Computed values

Calculations on a Zr atom (bonded to 1 H at 1.89 Å and 6 O at 2.08 to 2.33 Å; bonded to the added H; 1.6 Å into the amorphous ZrO2 from the interface) at interstitial H (charge -1; 0.3 Å into the amorphous ZrO2 from the interface) in a stack of amorphous ZrO2 on amorphous Al2O3 with r²SCAN ΔSCF on HSE06 geometries (remark: atoms' shifts narrowly missed their lab check; one small model of the interface) yield a ΔE_B(Zr 3d) referenced to the average line position inside the a-ZrO2 layer without the defect of -0.47 eV.
Calculations on an interstitial hydrogen atom neighboring a substitutional aluminum impurity at the hafnium site in HfZrO4 (HZO) in Pc (polar orthorhombic phase, Hf and Zr in alternate (001) planes, charge -2, atom: Zr with 1 H at 1.97 Å and 7 O at 2.04 to 2.39 Å, 2.0 Å from the defect) with HSE06 ΔSCF on r²SCAN geometries (remark: such values missed their lab check, which had only other elements) yield a binding-energy shift of the Zr 3d photoemission peak from its position in the defect-free material of -0.66 eV.
With r²SCAN ΔSCF on HSE06 geometries, we obtain for a Zr atom (bonded to 6 O at 2.08 to 2.56 Å; 1.7 Å from the defect's centre; 6.3 Å into the orthorhombic Hf0.5Zr0.5O2 from the interface) at an O vacancy (charge -2; 5.7 Å into the orthorhombic Hf0.5Zr0.5O2 from the interface) in a stack of orthorhombic Hf0.5Zr0.5O2(100) on amorphous SiO2 (remark: atoms' shifts narrowly missed their lab check; one small model of the interface; the alloy is an ordered stand-in) a XPS binding-energy shift of Zr 3d from the same atom's defect-free value of -2.37 eV.
Calculations on an oxygen interstitial neighboring an interstitial hydrogen atom in monoclinic zirconium dioxide in P21/c (charge -1, atom: Zr with 8 O at 2.07 to 2.34 Å, 2.2 Å from the defect) with PBEsol ΔSCF on r²SCAN geometries (remark: such values missed their lab check, which had only other elements) yield a binding-energy shift of the Zr 3d photoemission peak from its position in the defect-free material of -0.29 eV.
With PBEsol ΔSCF on HSE06 geometries, we obtain for a Zr atom (bonded to 7 O at 2.00 to 2.61 Å; 5.8 Å into the amorphous ZrO2 from the interface) in a stack of amorphous ZrO2 on an amorphous SiO2 substrate (remark: atoms' shifts narrowly missed their lab check; one small model of the interface) a Zr 3d binding energy shift relative to the average inside the amorphous ZrO2 of 0.24 eV, an initial-state (IS) term of the Zr 3d core-level shift (CLS) with the mean line inside the amorphous ZrO2 taken as zero of 0.29 eV and a final-state contribution to the Zr 3d core-level shift relative to the mean line inside the amorphous ZrO2 of -0.05 eV.
Calculations on a Zr atom (bonded to 7 O at 2.06 to 2.34 Å and 1 N at 2.64 Å; 2.5 Å into the amorphous ZrO2 from the electrode's outer plane) in a stack of sandwich of non-crystalline ZrO2 between TiN(001) slabs (oxygen content raised by 5.2 atoms per nm²) with PBEsol ΔSCF on r²SCAN geometries (remark: atoms' shifts narrowly missed their lab check; one small model of the interface; the shift's zero is unsure by a few tenths of an eV) yield an E_B − ⟨E_B⟩ for Zr 3d (average taken in amorphous ZrO2, 3–5.5 Å from the metal) of -0.17 eV, an initial-state term of ΔE_B(Zr 3d) relative to the mean E_B at 3–5.5 Å from the metal in the a-ZrO2 of -0.16 eV and a final-state contribution to the Zr 3d core-level shift relative to the mean line in amorphous ZrO2 3 to 5.5 Å from the metal of -0.01 eV.